DFT results

Ba2MgOsO6 (space group Fm-3m, #225) was studied in r2SCAN meta-GGA, where its largest atomic moment equals 0.89 μB, its magnetisation equals 0.18 T, its size of the spin polarisation at Fermi level equals 100 % and its lead of parallel spins over the best other order equals 18 meV per magnetic atom.
Within r2SCAN meta-GGA, AgCdInS3 (space group Pna21, #33) is found to have a shear modulus of 16 GPa and a Young's modulus of 43 GPa.
GaNbO3 (space group C2/m, #12) was studied in a calculation of effective masses (r2SCAN on HSE06's structure, without spin-orbit coupling), where its distance from the electrons' edge to the other spin's equals 0.00 eV, its electrons' distance to the next band at their edge equals 0.50 eV, its holes' least distance to the next band, among the states near their edge equals 0.48 eV, its hole mass in the lightest direction equals 0.99 mₑ, its hole mass in the heaviest direction equals 32.93 mₑ and its distance from the holes' edge to the other spin's equals 0.00 eV.
NpRu6Ga5 (space group Cmmm, #65) was studied in r2SCAN meta-GGA, where its bulk modulus equals 213 GPa.
Within HSE06 hybrid DFT, Al4GeO8 (space group C2/m) is found to have a magnetic moment of 0.00 μB/atom.
AgIn3As2Se2 (space group P-4m2, #115) was studied in r2SCAN meta-GGA, where its magnetic moment equals 0.00 μB/atom.
A (110)-oriented surface of Pd4Ag3 (space group Immm, #71) was studied in RPBE, where its adsorption energy of whole O2 in RPBE equals -0.36 eV.
Within DFT (PBEsol), Ti3MoIr (space group Cmcm, #63) is found to have a shear modulus of 83 GPa and a Young's modulus of 216 GPa.
Within r2SCAN meta-GGA, Li3Ir2Al3 (space group R3m, #160) is found to have a formation energy of -0.66 eV/atom.
A dilute solid solution of arsenic in WRu3 (space group P63/mmc, #194) was studied in r2SCAN meta-GGA, where its heat of solution of As equals -0.26 eV, its heat of solution of As at saturation equals 0.38 eV and its change of volume by one atom of As equals 1.2 Å³.
Within r2SCAN meta-GGA, the (221) surface of L12 Fe3Ga (space group Pm-3m) is found to have a work function of 4.35 eV.
Li3Al4O7(OH) (space group P1, #1) (no spin) was studied in r2SCAN meta-GGA, where its formation energy equals -2.79 eV/atom.
Lu16Cu15FeO48 (space group P1, #1) was studied in r2SCAN+U (remark: the magnetic order is undecided), where its magnetic moment equals 0.00 μB/atom.
Within r2SCAN meta-GGA, full-Heusler Fe2TaAl is found to have a magnetic moment of 0.00 μB/atom.
Ga4GeSb2Te (space group I-42m, #121) was studied in r2SCAN meta-GGA, where its formation energy equals -0.23 eV/atom.
Within r2SCAN meta-GGA, Zr8NbV15O56 (space group R3, #146) is found to have a volume of 17.8 Å³/atom.
Within an optimally tuned hybrid (PBE-based, with a spin-orbit correction), Rb3GaO3 (space group C2/m, #12) is found to have a theoretical excess of the least direct gap over the band gap, by the optimally tuned hybrid of 0.00 eV.
Within HSE06 hybrid DFT, Ca6GeO8 (space group Fm-3m, #225) is found to have a density of 3.53 g/cm³ and an energy above competing phases of 72 meV/atom.
SrAs2O6 (space group P-31m, #162) was studied in a search for surface states (r2SCAN) (remark: may differ on a face or cut of like energy), where its theoretical reach of empty surface states into the gap equals 0.00 eV, its theoretical reach of filled surface states into the gap equals 0.76 eV and its theoretical part of the gap that surface states fill equals 0.76 eV.
Within r2SCAN meta-GGA, a neutral vacancy on the Al sublattice in AlHf3N2 (space group P63/mmc, #194) is found to have a change of the net moment by a vacancy of 0.00 μB.
Within r2SCAN meta-GGA, In8Ga7Al16RuO48 (space group C2, #5) is found to have a density of 4.86 g/cm³, an energy above competing phases of 126 meV/atom and a cohesive energy of 5.47 eV/atom.
A (11-22)-oriented surface of BaNiTeO6 (space group P312, #149) (no spin) was studied in r2SCAN+U, where its surface energy equals 1.07 J/m2.
Within r2SCAN+rVV10, Cu3AuGa4Te8 (space group P1, #1) is found to have a shear modulus of 26 GPa and a Young's modulus of 68 GPa.
Within RPBE, a (001)-oriented surface of LaBiTe (space group P4/nmm, #129) is found to have an adsorption energy of H by RPBE of 0.60 eV, an adsorption energy of OH by RPBE of 0.05 eV and an adsorption energy of H less that of OH by RPBE of 0.56 eV.